Calculated properties

one Pt adatom on strained Cu(110) (ε_xx = ε_yy = +1.5%) by RPBE (remark: the same calculation in r2SCAN+rVV10 missed its lab check on metal adatoms) -> adatom binding energy relative to the free atom (negative = bound) -4.736 eV
isolated Pd adatom on H-terminated Si(100)-(2×1) (one H per dimer atom) by r2SCAN+rVV10 (remark: this method missed its lab check on metal adatoms; the adatom is metastable, as it's lower once it enters or rearranges the surface) -> adatom binding energy relative to the free atom (negative = bound) -3.507 eV